MoTc4Si3 (I4/mcm) by r2SCAN -> theoretical bandgap energy 0.00 eV